## InGa3AsSb3 in R3m, (11-20) surface, 4.3 Å film
HSE06 results
E_vac − E_CBM: 3.6 eV

## Zr3Co2Ga4 in P-6, neutral gallium on the cobalt site (Ga_{Co}) (next to 3 Ga and 6 Zr), relative to the pure elements, supercell of 27 atoms
PBEsol results
E_form: -0.1 eV

## Fe2Si in P-3m1, (11-20) surface, 3.9 Å film
PBEsol+SOC results
surface energy per unit area: 2.3 J m-2

## NbCoAl5 in P4/mmm, neutral aluminum vacancy defect (Vac_{Al}) (12-fold site), relative to the pure elements, supercell of 28 atoms
PBEsol results
E_form: 1.0 eV

## CdHgZn3Te5 in P1
HSE06 results
calculated widest DOS gap near the Fermi level EF: 1.443 eV
calculated energy separation between the highest filled and lowest empty states: 1.443 eV

## WPt2Cu in P4/mmm
PBEsol results
lowest zone-center optical phonon frequency (negative if imaginary): 101.3 cm-1

## Mg3PtAl3Ge2 in P-62m, silicon atom occupying a germanium lattice site (Si_{Ge}), 1 in every 6 substituted
MS-PBEl results
remark: doubtful: it includes the strain energy of another functional's geometry
substitution energy E_sub: 0.3 eV

## SrRh6SiAs3 in P-6m2, neutral arsenic self-interstitial (As_{i}), 33-atom host supercell
OFR2 results
electronic density of states near the Fermi level (within about 0.4 eV): 0.455 states/eV per atom

## Pd3Bi3Sb in R-3, Au substituting for Bi, 1 in 12
PET-OMat-S (machine-learned potential) results
substitution energy E_sub: 0.3 eV

## Sc2BiSe in R3m, neutral Sc vacancy (site 2 of 2), 28-atom cell
r²SCAN results
electronic density of states near the Fermi level (within about 0.4 eV): 0.531 states/eV per atom

## TiSiSb in P4/nmm, (100) surface, 10.8 Å film
PBEsol results
electronic density of states near the Fermi level (within about 0.2 eV): 0.652 states/eV per atom

## HfZrPt2AlBi in I-4
PET-MAD-S 1.6 (machine-learned potential) results
E_form: -1.0 eV atom⁻¹